First-principles data

formula, space group, theory, result, expt.
rhombohedral CsGeCl3, R3m, r2SCAN+rVV10, density 3.37 g cm⁻³; decomposition energy (negative if stable) -16 meV per atom; atomization energy per atom 3.35 eV per atom, CsGeCl3 (hexagonal): density 3.15 g/cm³ (298 K)
Be(OH)F, Pna21, DFT-r2SCAN, density 2.28 g cm⁻³; decomposition energy (negative if stable) -22 meV per atom; atomization energy per atom 4.94 eV per atom, -
BaMg2Au4, I4/mmm, DFT-r2SCAN, density 10.69 g cm⁻³; decomposition energy (negative if stable) 64 meV per atom; atomization energy per atom 3.37 eV per atom; electronic density of states at the Fermi level N(EF) 0.30 per eV per atom, -
LiPtBe2, F-43m, DFT-r2SCAN, density 8.69 g cm⁻³; atomization energy per atom 4.07 eV per atom; electronic density of states at the Fermi level N(EF) 0.272 per eV per atom, -
Sc3C2Cl, P-3m1, rev-vdW-DF2, density 3.63 g cm⁻³; decomposition energy (negative if stable) -55 meV per atom, -
DyPt2Ga3, P6/mmm, DFT-r2SCAN, density 12.15 g cm⁻³; decomposition energy (negative if stable) 86 meV per atom; electronic density of states at the Fermi level N(EF) 0.32 per eV per atom, -
Sr3TbHg3Tl, R-3m, DFT-r2SCAN, density 8.55 g cm⁻³; decomposition energy (negative if stable) 24 meV per atom; electronic density of states at the Fermi level N(EF) 0.45 per eV per atom, -
TlICl, R-3m, r2SCAN+rVV10, density 4.70 g cm⁻³; atomization energy per atom 2.42 eV per atom, -